DFT results

compound	symmetry	case	functional	result
orthorhombic Cd3S2Te	Fdd2, No. 43	F incorporated on the Te sublattice (FTe)	DD-RSH-CAM	transition level ε(+/-) measured from the VBM 1.96 eV; transition level ε(+/-) measured down from the CBM 0.13 eV
SrGa2O4	P21	Ga vacancy, site 2a at 0.29 0.33 0.81	r2SCAN with HSE06 band edges	transition level ε(3+/2+) measured from the VBM 0.41 eV; transition level ε(3+/2+) measured down from the CBM 4.40 eV; transition level ε(2+/+) measured from the VBM 1.38 eV; transition level ε(2+/+) measured down from the CBM 3.43 eV; transition level ε(+/0) measured from the VBM 1.76 eV; transition level ε(+/0) measured down from the CBM 3.05 eV